compound  space group  system  method  remark  result
amorphous MoO3 with 4.1 OH per nm² (a model of molybdenum's native oxide), carrying the product of Mo(CO)6 → Mo(CO)5* + CO  -  reaction Mo(CO)5* + H2 → Mo(CO)5(H2) (which leaves the surface), lateral cell area 1.46 nm², under 10 Pa of gas  transition-state theory on r2SCAN+rVV10  not checked against measurements; from a constrained structure, not a true saddle; one patch of a glass that a learned potential made; the precursor's own reaction is doubtful; with estimated vibrations  Arrhenius activation energy referenced to the adsorbed state at 250 °C 0.68 eV; log10 A (s⁻¹), reaction from the adsorbed state, 250 °C 12.3; log10 of the first-order rate constant for reaction of the adsorbed species, in s⁻¹, at 250 °C 5.8; lg of the reactive collision probability at the surface at 250 °C -7.3
bare Ru(0001) surface  -  reaction Ru(C6H6)(chd) → Ru(chd)* + C6H6* (Ru(C6H6)(chd) = (benzene)(1,3-cyclohexadiene)ruthenium), lateral cell area 1.01 nm², under 10 Pa of gas  transition-state theory on rev-vdW-DF2//r2SCAN+rVV10  this method missed its lab check on sticking probabilities; a higher saddle may lie on the way; crowded by its periodic images; the adsorbed molecule has a nearly broken bond; the saddle covers only part of the step; with estimated vibrations  log10 of the first-order rate constant for reaction of the adsorbed species, in s⁻¹, at 250 °C 5.2
H + Ru system (two neutral atoms in free space)  -  lowest state found, referenced to the free atoms  scalar-relativistic Hartree-Fock  not checked against measurements  pair potential V(r) at r = 0.6 Å 60.46 eV; pair potential V(r) at r = 0.7 Å 34.26 eV; pair potential V(r) at r = 0.8 Å 19.77 eV; pair potential V(r) at r = 0.9 Å 11.38 eV; pair potential V(r) at r = 1 Å 6.334 eV; pair potential V(r) at r = 1.1 Å 3.222 eV
Lu2Ni3Si5  Ibam  r²SCAN meta-GGA geometry, axes labelled b, a, c from longest to shortest  HSE06 + Boltzmann transport with a constant relaxation time  the same calculation in r2SCAN missed its lab check on Hall coefficients for a constant mean free path  weak-field ordinary Hall coefficient at 295 K with the magnetic field along the a axis 7.72 ×10⁻¹⁰ m³/C; low-field ordinary Hall constant at 295 K for a field applied along the b direction (positive if hole-like) 8.64 ×10⁻¹⁰ m³/C; normal Hall coefficient at 295 K in a weak magnetic field parallel to c (negative for n-type conduction) 14.5 ×10⁻¹⁰ m³/C; ordinary ⟨R_H⟩ (295 K, B → 0, orientation average) 10.3 ×10⁻¹⁰ m³/C
amorphous SiO2 with 4.1 Si-CH3 per nm²  -  C atom (in CH2O2; bonded to H and 2 O, and to C of the surface) of reacted HCOOH (turned into C2H5O2 (with CH3 from the slab, on Si)), coverage 0.69 per nm²  r2SCAN on r2SCAN+rVV10 geometries  one small patch, and a learned potential made the glass; other products may be lower  Bader charge on C in the ground state 1.05 e; final-state partial charge on C from Bader analysis, including the charge of the core hole -0.06 e; number of electrons gained by the adsorbate on core-hole formation from Bader analysis, which overestimates the charge transfer 0.67
a-InGaZnO4 (cooling rate 270 K/ps)  -  O atom (bonded to 2 In and 1 Ga; to 3 In and 1 Ga without the defect; 3.39 Å from the defect) at interstitial H (charge +1; as a hydroxyl; nearest metals Ga at 2.5 Å, In at 2.7 Å, Zn at 3.0 Å, In at 3.2 Å and Ga at 3.6 Å)  r2SCAN meta-GGA  not checked against measurements; a learned potential made the glass; without the cell's charged background, about 0.2 eV higher per unit of positive charge; with the core hole its sign may differ  initial-state O 1s core-level binding energy shift relative to the O average in the defect-free film -0.31 eV; initial-state O 1s core-level shift (CLS) from the same atom's binding energy in the pristine structure -0.12 eV
first transition state in the aqueous cleavage of the Si-O bond of Si(OSiH3)F2-OSiH3 (a cluster model of SiO2) by HF with acetic acid  -  3 further explicit waters, etchant at 1 mol/L, its parts already together, associative path; at this point: Si-F forms  B3LYP-D4/C-PCM  -  internuclear distance of the scissile Si–O bond to the leaving group 1.615 Å; imag. freq. (abs. value) 148 cm⁻¹; forming Si–F bond distance 2.189 Å; angle of the bond being formed to the leaving-group bond 83 deg
CaAuCd  Pnma  r2SCAN structure, axes b < a < c  r2SCAN + SOC  -  ⟨v_F⟩ 6.47 ×10⁵ m/s
clean Si(111)-2×2 with adatoms  -  gain peak (mostly the symmetric Si-H stretch of SiH2 bonded to Cl and Si) in the infrared difference spectrum (after less before, reacting groups only, field normal to the surface, 20 cm-1 line width) of the step SiH2Cl2(g) → SiH2Cl* + Cl* (at an adatom and the nearest rest atom (bare Si and bare Si)), 1.5 nm² per periodic cell  r2SCAN+rVV10  not checked against measurements; this method's intensities are noisy on Si and Ge, and weak ones by twofold or more; the product may have lower forms  increase in infrared intensity per cell (equivalent single line of the same height) 9.3 km/mol
a single Ir adatom at an A step (with a square microfacet), with Al in every second site of its edge, of Ir(111)  -  -  transition-state theory on PBEsol with r2SCAN+rVV10's prefactor  the same calculation in r2SCAN+rVV10 missed its lab check on barriers; the adatom is metastable, as it's lower once it enters or rearranges the surface; the added element's arrangement is assumed  step-down hop rate per path at 25 °C 6.8e-06 s⁻¹; step-down hop rate per path at 100 °C 0.024 s⁻¹; step-down hop rate per path at 250 °C 270 s⁻¹; step-down hop rate per path at 400 °C 49000 s⁻¹
Ge(100)-(2×1), with one OH and one H on each dimer, and every OH on the same side of the row  -  band of the antisymmetric C-H stretch of CH3 bonded to N (the highest in wavenumber of 3 such; one mode per cell) at the reacting site after the step O-H* + Hf(NEtMe)4 → O-Hf(NEtMe)3* + HNEtMe, 1.3 nm² cell  rev-vdW-DF2  the product may have lower forms  average bond length for the stretching mode 1.101 Å
Co + Nb system (two neutral atoms in free space)  -  lowest-lying state found, unrestricted orbitals  scalar-relativistic LDA  unlike r2SCAN's  net number of unpaired electrons at 1.1 Å 2; net number of unpaired electrons at 1.2 Å 2
bare Mo(110)  -  MoO2Cl2 adsorbed on a full inhibitor layer of ethanol (bound by EtOH → C2H5O* + ½ H2; 5.9 per nm²), 1.54 nm² cell  transition-state theory on optB88-vdW//r2SCAN+rVV10  not checked against measurements; it binds more strongly between the inhibitors; the adsorbed precursor is ionized, so this holds only at about one per cell; with estimated vibrations  Arrhenius activation energy of molecular desorption at 400 °C 1.09 eV; log10 of the molecular desorption rate constant in s⁻¹ at 250 °C 5.9; log10 of the molecular desorption rate constant in s⁻¹ at 400 °C 8.3; log10 of the molecular desorption rate constant in s⁻¹ at 550 °C 9.7
Si3H8(a) → SiH3SiHSiH3(a) + H(a) on Si-terminated t-MoSi2(112) predosed to a coverage of 12.1 O atoms/nm²  -  slab cell with a surface area of 1.24 nm²  harmonic transition-state theory on RPBE//rev-vdW-DF2  the surface itself rearranges; the layer has a lower arrangement that the search missed; may include a further rebuilding of the surface  common logarithm of the rate constant of the back reaction in s⁻¹ per site, at 300 °C and unit coverages 3.6
rhombohedral InGaZnO4 (R3m) with Si substituting for 11.1% of the In (1.4×10²¹ dopants per cm³)  -  crystal with separate Ga and Zn layers, neutral dopants in a periodic supercell, undoped r2SCAN lattice parameters, without SOC  HSE06 on r2SCAN geometries  this method missed its lab check  Fermi level with the valence band maximum set to zero 4.076 eV; shift of the absorption edge to higher energy 1.093 eV; electron optical effective mass 0.452 m_0; unscreened plasma energy ħω_p 2.04 eV
amorphous 3:1:1 indium-gallium-zinc oxide  -  Zn atom (neighbours O at 1.91, 1.94 and 2.04 Å; nearest metal In at 2.79 Å; 1.73 Å from the defect) at an O vacancy (charge +1; the missing O was bonded to 2 In and 2 Zn; nearest metals Zn at 1.7 Å, In at 2.1 Å, Zn at 2.3 Å, In at 2.4 Å and In at 3.8 Å)  r2SCAN meta-GGA  not checked against measurements; a learned potential made the glass; it may ionize in a larger cell; the isotropic part lacks core polarization; this form is never the stable one in HSE06  isotropic value of the ⁶⁷Zn hyperfine A tensor 164 MHz; ⁶⁷Zn HFC tensor principal value of least magnitude 153 MHz; intermediate-magnitude principal value of the ⁶⁷Zn hyperfine tensor 157 MHz; principal value of A(⁶⁷Zn) with the largest magnitude 182 MHz
Pd + Te system (two neutral atoms in free space)  -  Φ = V/V_C, with V_C the bare-nucleus Coulomb repulsion, lowest electronic state found  scalar-relativistic r2SCAN  not checked against measurements  screening function at r = 0.8 Å 0.0154; screening function at r = 0.9 Å 0.0109; screening function at r = 1 Å 0.00779; screening function at r = 1.1 Å 0.00552; screening function at r = 1.2 Å 0.00384; screening function at r = 1.3 Å 0.00263
elementary step Ti(NH2)F2* → Ti(NH2)F* + F* at the N/Ti-terminated (100) surface of TiN  -  -  optB88-vdW//rev-vdW-DF2  this method puts whole depositions too far uphill  reaction energy E_rxn, non-interacting separate adsorbates 0.58 eV
amorphous 10:1:1 indium-gallium-zinc oxide  -  O atom (bonded to 4 In at 2.11 to 2.44 Å), quenched, defect-free, sample ID 3  r2SCAN meta-GGA  such values missed their lab check; a learned potential made the glass  ¹⁷O quadrupolar coupling constant C_Q 2.22 MHz; asymmetry parameter of the nuclear quadrupole interaction 0.25
freestanding (101)-oriented tetragonal HfO2 (P42/nmc) thin film with a thickness of 3 cation layers  -  indexing cell 3.6 Å × 3.6 Å × 5.2 Å, H2O uptake of 4 per 45 Å² per side  r2SCAN on r2SCAN+rVV10 geometries  the same calculation in r2SCAN+rVV10 missed its lab check; it may have no barrier to the lower form; only metastable  surface energy γ (mean of both faces, relative to the crystal and free H2O at 0 K) -0.3 J/m²; reaction energy per H2O taken up by the bare film (negative if exothermic) -1.139 eV
amorphous 1:3:2 indium-gallium-zinc oxide  -  O atom (bonded to 2 Ga and 1 Zn at 1.83 to 2.06 Å), quenched, defect-free, sample ID 3  r2SCAN with semicore states  such values missed their lab check; a learned potential made the glass  ¹⁷O quadrupolar coupling constant C_Q 4.14 MHz
unpassivated clean AlN(10-10) surface  -  reaction Ga(C2H5)3(g) → Ga(C2H5)2* + C2H5* (dissociative adsorption; Ga(C2H5)2 goes to the N atom and C2H5 to the Al atom) at two bonded surface atoms (bare Al and bare N), in-plane supercell area 1.23 nm²  r2SCAN+rVV10  not checked against measurements  binding energy before reaction (negative if bound) -2.64 eV; reaction energy with the separated reactants as the zero of energy, to the product -2.90 eV
Ge (Fd-3m) with In on 3.12% of the Ge sites (1.4×10²¹ cm⁻³)  -  periodic array of neutral dopants, at the undoped r2SCAN lattice, no spin-orbit coupling, conduction band edge taken at L  LAK on r2SCAN geometries  not checked against measurements  depth of the Fermi level below the VBM (pristine host, same hole density, compensating jellium) 0.484 eV
formation of Si(OH)4 and SnH4 from H2O and Si(OH)3(SnH3) in aqueous solution  -  non-ionized species at 1 mol·L⁻¹ in pure water, solvent not modeled explicitly  ωB97M-V/C-PCM//B3LYP-D4  checked against only a few measurements  Gibbs free energy of reaction at 25 °C -111.6 kJ/mol
O + Fe system (two neutral atoms in free space)  -  lowest state found, referenced to the free atoms  scalar-relativistic Hartree-Fock  not checked against measurements  pair potential V(r) at r = 0.4 Å 851.5 eV; pair potential V(r) at r = 0.45 Å 603.1 eV; pair potential V(r) at r = 0.5 Å 423.7 eV; pair potential V(r) at r = 0.6 Å 215.8 eV; pair potential V(r) at r = 0.7 Å 116.8 eV; pair potential V(r) at r = 0.8 Å 67.45 eV
gas-phase dissociative electron attachment e⁻ + SiHEt3 → SiEt3⁻ + H  -  -  CCSD(T)//ωB97X-D3(BJ)  not checked against measurements  thermochemical threshold E_th(0 K) 2.94 eV
model native oxide of Cu: Cu2O(100), bridging OH coverage 5.6 per nm²  -  reaction butanal → C4H7O* + H* (by C-H scission), lateral cell area 1.43 nm², under 10 Pa of gas  transition-state theory on HSE06-D3(BJ)//r2SCAN+rVV10  r2SCAN+rVV10 missed its lab check on sticking probabilities; with estimated vibrations  log10 of the first-order rate constant for reaction of the adsorbed species, in s⁻¹, at 250 °C -4.0
dissociative electron attachment to gas-phase C2N2 yielding CN⁻ + CN  -  parent molecule: cyanogen  PBE0-D3(BJ)//ωB97X-D3(BJ)  not checked against measurements  thermochemical threshold E_th(0 K) 2.35 eV
tBuOH adsorbed on hydroxylated α-Al2O3(0001), with 15.3 bridging OH per nm²  -  adsorbed as the whole molecule, 0.73 per square nanometre  RPBE-D3//r2SCAN+rVV10  not checked against measurements  E_ads (negative for stable adsorption) -0.79 eV
amorphous 3:2:1 indium-gallium-zinc oxide  -  In atom (bonded to 6 O; 3.67 Å from the defect) at an O vacancy holding one H (charge +1; as H on metal; the missing O was bonded to 2 In, 1 Ga and 1 Zn; nearest metals Ga at 1.9 Å, Zn at 2.5 Å, In at 2.7 Å, In at 3.1 Å and In at 3.6 Å)  r2SCAN meta-GGA  not checked against measurements; a learned potential made the glass; without the cell's charged background, about 0.2 eV higher per unit of positive charge; with the core hole its sign may differ  initial-state In 1s core-level binding energy shift relative to the In average in the defect-free film -0.17 eV; initial-state In 1s core-level shift (CLS) from the same atom's binding energy in the pristine structure 0.15 eV
wurtzite ZnO  P63mc  Bi on Zn's site, charge +1  r2SCAN meta-GGA  -  radial distance R of the 3 nearest O atoms from Bi 2.21 Å; Bi–O bond-stretching force constant (3 nearest O neighbours) 9.3 eV/Å²; d(Bi–O) for the 4th nearest O atom 2.24 Å; bond-stretching force constant k between Bi and its 4th closest O atom 7.9 eV/Å²
gas-phase dissociation InMe2(vinyl)⁻ → InMe(vinyl)⁻ + CH3  -  -  ωB97M-V//ωB97X-D3(BJ)  not checked against measurements  0 K dissociation energy 1.67 eV